First-principles data

Within DFT (LDA), Ge substituting for Al in MgAl2O4 spinel (space group Fd-3m) (1 in 16) is found to have a net spin magnetic moment per cell of 0.922 Bohr magnetons and a highest spin moment of any atom of 0.299 Bohr magnetons.